Computed values

Compound, Case, Theory, Remark, Result
Mo(C2H5)Br3* → Mo(C2H4)Br3* + H* on Mo(110), -, r2SCAN+rVV10//rev-vdW-DF2, this method puts whole depositions too far uphill, reaction energy with each species adsorbed separately -0.86 eV
Si(CH3)(OH)* dissociation into SiCH3* and OH* on Ru(0001), -, optB88-vdW//rev-vdW-DF2, not checked against measurements, reaction energy with each species adsorbed separately 0.23 eV
amorphous SiO2 with 4.1 OH per nm², "reaction [C5H13O2Si]* + Mo(PhEt)2 → [C5H13O2Si]Mo(PhEt)* + PhEt (Mo(PhEt)2 = bis(ethylbenzene)molybdenum) at a full inhibitor layer of trimethoxy(propyl)silane (bound by Si(nPr)(OMe)3 + H* → SiC5H13O2* + CH4O; 2.8 per nm²), less one molecule per cell,, 1.45 nm² cell", optB88-vdW//r2SCAN+rVV10, not checked against measurements; one patch of a glass that a learned potential made; the slab has a lower form, "ΔE, separated reactants → separated products 1.70 eV"
SiOC(CF3)(CHC(CF3)(O))* dissociation to Si* + hfac* on the (111) facet of rhodium, hfac: hexafluoroacetylacetonate, rev-vdW-DF2, not checked against measurements, reaction energy with each species adsorbed separately 0.31 eV
amorphous InGaZnO4 with 6.9 OH per nm², "reaction O-H* + O-Ta(NMe2)4* → (O)2Ta(NMe2)3* + HNMe2 (later ligand exchange; following O-H* + Ta(NMe2)5 → O-Ta(NMe2)4* + HNMe2; the grafted Ta is bonded to two O of the surface), 1.16 nm² cell", ωB97M-V//r2SCAN+rVV10, not checked against measurements; one patch of a glass that a learned potential made, "reaction energy including product desorption 1.74 eV; ΔE_rxn (adsorbed products, before desorption) 0.73 eV; energy cost of desorbing the gaseous product from the surface 1.01 eV"